Computed values

α-aluminium by PET-MAD-S 1.6 (machine-learned potential) → bulk elastic modulus 83 GPa; vs experiment: bulk modulus = 70 GPa (approximate)
Nb2BP (P63/mmc) by GGA-PBE → bulk elastic modulus 208 GPa
rhombohedral ordered Cd₀.₇₅Zn₀.₂₅Te₀.₂₅Se₀.₇₅ (R3m, rhombohedral) by PET-OMAD-S (machine-learned potential) → bulk elastic modulus 50 GPa
trigonal Zn₃Cd₂MgO₆ (P31m, trigonal) by MACE-MPA-0 (machine-learned potential) → bulk elastic modulus 106 GPa
rhombohedral Cd₂AuAgSb₂ (R3m, rhombohedral) by MACE-MPA-0 (machine-learned potential) → bulk elastic modulus 63 GPa
orthorhombic ordered Sn₀.₇₅Si₀.₁₂₅Ge₀.₁₂₅O₂ (Immm, orthorhombic) by MACE-MPA-0 (machine-learned potential) → bulk elastic modulus 187 GPa
InGa2Al2As5 (Cm) by PET-OMAD-S (machine-learned potential) → bulk elastic modulus 62 GPa
monoclinic HfSnGeSiO₈ (Pm, monoclinic) by MACE-MPA-0+D3(BJ) (machine-learned potential) → bulk elastic modulus 214 GPa
tetragonal ordered ZnS₀.₈Te₀.₂ (I-4m2, tetragonal) by PET-OMat-S (machine-learned potential) → bulk elastic modulus 62 GPa
In4BrClI2 (Cm) by PET-OMat-S (machine-learned potential) → bulk elastic modulus 11 GPa
tetragonal ordered Sr₀.₅Ca₀.₅Mo₀.₅W₀.₅O₄ (I-4, tetragonal) by SevenNet-l3i5 (machine-learned potential) → bulk elastic modulus 66 GPa
orthorhombic SnZrSi₂O₈ (Immm, orthorhombic) by GGA-PBE → bulk elastic modulus 226 GPa
monoclinic W₂VSi₆ (C2/m, monoclinic) by GGA-PBEsol → bulk elastic modulus 217 GPa
cubic ordered Fe₃Al₀.₅In₀.₅C (Fm-3m, cubic) by SevenNet-l3i5 (machine-learned potential) → bulk elastic modulus 237 GPa
hexagonal SnInCdAu₂ (P-6m2, hexagonal) by SevenNet-l3i5 (machine-learned potential) → bulk elastic modulus 60 GPa
monoclinic Al₂CuNi (Cm, monoclinic) by GGA-PBE → bulk elastic modulus 134 GPa
Sn9Pb3O16 (C222) by GGA-PBEsol → bulk elastic modulus 50 GPa
monoclinic Al₂GaP₂As (Cm, monoclinic) by GGA-PBEsol → bulk elastic modulus 81 GPa
orthorhombic Sn₆WMo₂ (C222, orthorhombic) by GGA-PBE → bulk elastic modulus 125 GPa
orthorhombic CdSr₅O₆ (Pmmm, orthorhombic) by SevenNet-l3i5 (machine-learned potential) → bulk elastic modulus 86 GPa
tetragonal VTaN (P4/nmm, tetragonal) by PET-OMat-S (machine-learned potential) → bulk elastic modulus 269 GPa
orthorhombic ordered Ba₀.₅Sr₀.₅ZrO₃ (Cmcm, orthorhombic) by MACE-MPA-0+D3(BJ) (machine-learned potential) → bulk elastic modulus 150 GPa
orthorhombic ordered InP₀.₂₅Sb₀.₇₅ (Amm2, orthorhombic) by MACE-MPA-0 (machine-learned potential) → bulk elastic modulus 44 GPa
rhombohedral LiSbSn₂O₆ (R3, rhombohedral) by MACE-MPA-0 (machine-learned potential) → bulk elastic modulus 86 GPa